DFT results

| formula | symmetry | system | theory | result | measured |
|---|---|---|---|---|---|
| NbTaCo | Imma, #74 | in the unit cell of NbTaV | PBEsol | lowest zone-center optical phonon frequency (negative if imaginary) -48.27 cm-1 | - |
| TiAu2Cd | Fm-3m, #225 | - | r2SCAN | lowest zone-center optical phonon frequency (negative if imaginary) 84.12 cm-1 | - |
| MgGeF4 | Amm2 | - | r2SCAN | lowest zone-center optical phonon frequency (negative if imaginary) -82.55 cm-1; one-third of the trace of the high-frequency dielectric tensor 2.878; mean long-wavelength refractive index 1.696 | - |
| anatase HfO2 | - | +1% uniaxial strain parallel to [001] | r2SCAN | lowest zone-center optical phonon frequency (negative if imaginary) 120.3 cm-1; mean phonon thermal conductivity κph at a temperature of 300 K 18.32 W m⁻¹ K⁻¹; κL perpendicular to c at 300 K 22.23 W m⁻¹ K⁻¹; κL along the c axis at 300 K 10.50 W m⁻¹ K⁻¹; directionally averaged lattice thermal conductivity at 300 K without isotope scattering 18.40 W m⁻¹ K⁻¹ | unstrained HfO2 (monoclinic, P21/c): thermal conductivity 1.14 W/(m K); unstrained HfO2 (phase not stated): thermal conductivity 1.14 W/(m K) (298 to 698 K), thermal conductivity 1.7 W/(m K) (typical insulator ceramic) |
| InSb3SeTe5 | R3m, #160 | in the unit cell of BiSb3SeTe5 | r²SCAN+D3(BJ) | lowest zone-center optical phonon frequency (negative if imaginary) 11.30 cm-1 | - |
| Pd3Co2CuIn6 | R-3, #148 | - | HSE06 | lowest zone-center optical phonon frequency (negative if imaginary) 36.94 cm-1 | - |
| BaLaRuO4 | I4mm, #107 | - | PBEsol | lowest zone-center optical phonon frequency (negative if imaginary) 81.86 cm-1 | - |
| ZrNbN2 | Pmma, #51 | - | HSE06 | lowest zone-center optical phonon frequency (negative if imaginary) 145.0 cm-1 | - |
| Pb2MgSnTe4 | R3m | -1% biaxial strain in the (11-20) plane | PBEsol | lowest zone-center optical phonon frequency (negative if imaginary) 43.63 cm-1 | - |
| InN | F-43m | -3% biaxial strain in the (110) plane | PBEsol | lowest zone-center optical phonon frequency (negative if imaginary) 468.0 cm-1 | - |
| CdI2-type SiS2 | P-3m1, #164 | biaxially strained by +3% in the (0001) plane, cell otherwise fixed | rVV10 | lowest zone-center optical phonon frequency (negative if imaginary) 215.4 cm-1 | - |
| MoPtAl2 | P4/mmm | on the lattice of MoCuAl2 | SevenNet-l3i5 (machine-learned potential) | lowest zone-center optical phonon frequency (negative if imaginary) 108.2 cm-1 | - |
| ordered Ga0.5Al0.5Sb | Pmm2, #25 | - | PBEsol | lowest zone-center optical phonon frequency (negative if imaginary) 43.86 cm-1 | - |
| RbVBr6 | C2/m, #12 | in the unit cell of CsVBr6 | PET-OMat-S (machine-learned potential) | lowest zone-center optical phonon frequency (negative if imaginary) 23.62 cm-1 | - |
| Ta7Pt | I4/mmm, #139 | -0.5% uniaxial strain parallel to [100] | PBEsol | lowest zone-center optical phonon frequency (negative if imaginary) 104.5 cm-1 | - |
| Cu6SnWSe4S4 | Imm2 | - | PBEsol | lowest zone-center optical phonon frequency (negative if imaginary) 45.85 cm-1 | - |